Calculated properties

Within HSE06, InGa4As2Sb3 (Imm2) (+1% biaxial strain in the (001) plane) is found to have an average volume per atom of 27.9 A^3/atom.
Within N12, rhombohedral Au3 Rb1 Si1 (R3m, no. 160) ((11-20) biaxial strain, ε = +0.5%) is found to have an average volume per atom of 23.1 A^3/atom.